First-principles data

When Cu2NiSiO4 (P2/m) (-0.8% uniaxial strain along [001]) is calculated with PBEsol+DMFT, the largest paramagnetic-state d-shell local moment at long times is 1.868 μB and the largest instantaneous d-electron local moment is 1.905 μB.
When TiMo$_{5}$AlAg (No. 25) is calculated with PBEsol+DMFT, the largest paramagnetic-state d-shell local moment at long times is 0.138 μB, the largest instantaneous d-electron local moment is 1.778 μB and the quasiparticle mass enhancement 1/Z is 1.131.
We ran PBEsol+DMFT on CoCu$_{2}$ (No. 12) and found that its largest paramagnetic-state d-shell local moment at long times is 1.123 μB, its largest instantaneous d-electron local moment is 1.656 μB and its quasiparticle mass enhancement 1/Z is 3.354.
We ran PBEsol+DMFT on YMn₂Sn₂ (I4/mmm) (cell parameters taken from YMn₂Ge₂) and found that its largest paramagnetic-state d-shell local moment at long times is 2.722 μB and its largest instantaneous d-electron local moment is 3.088 μB.
When V3Se2 (I4/mmm) (on the lattice of V3Te2) is calculated with PBEsol+DMFT, the largest paramagnetic-state d-shell local moment at long times is 0.373 μB, the largest instantaneous d-electron local moment is 1.996 μB and the quasiparticle mass enhancement 1/Z is 1.423.
When L12 TiCo3 (Pm-3m) (+2.4% biaxial strain in the (110) plane) is calculated with PBEsol+DMFT, the largest paramagnetic-state d-shell local moment at long times is 0.447 μB, the largest instantaneous d-electron local moment is 1.616 μB and the quasiparticle mass enhancement 1/Z is 1.768.
When gamma-TiAl is calculated with PBEsol+DMFT, the largest paramagnetic-state d-shell local moment at long times is 0.309 μB, the largest instantaneous d-electron local moment is 1.670 μB and the quasiparticle mass enhancement 1/Z is 1.265.
When Pt2Pd2In (Immm) is calculated with PBEsol+DMFT, the largest paramagnetic-state d-shell local moment at long times is 0.041 μB, the largest instantaneous d-electron local moment is 0.716 μB and the quasiparticle mass enhancement 1/Z is 1.045.